{"formula": "KBa7Bi3Se3", "sg": "R3", "xc": "r2SCANh", "E_form [eV/atom]": -1.63}